Computed values

Compound & Symmetry & Method & Remark & Energy of mixing from TiO2 and HfO2 in the P42/mnm structure [meV/atom] \\
\hline
hafnium titanate & I4₁md & HSE06 hybrid DFT & doubtful: it includes the strain energy of another functional's geometry & 20.97 \\
Hf₃O₈Ti & Immm & MACE-MPA-0+D3(BJ) (machine-learned potential) & - & 22.39 \\
HfO₈Ti₃ & Immm & MACE-MPA-0 (machine-learned potential) & doubtful: the cell and its end members may not have kept one structure & 16.61 \\